{"compound": "Pt3Ni", "system": "film, in (100) orientation,, about 8 Å thick, with Co for the outermost Ni", "method": "PBEsol", "DOS within ~0.2 eV of EF [states/eV per atom]": 1.553, "spin polarization ratio near the Fermi energy [%]": -27.97, "max. atomic spin moment ms [μ_B]": 2.088}